DFT results

[HSE06@PBE] zinc telluride(1 1 0) slab, t_film = 6.6 Å: theoretical band-gap energy = 2.42 eV; vs measured: bulk ZnTe (F-43m): band gap 2.26 eV (bulk)
[PBE] Rh [Fm-3m]: density of states N(E) averaged over approximately E_F ± 0.2 eV = 1.363 states/eV per atom, average Fermi velocity = 5.887 10⁵ m/s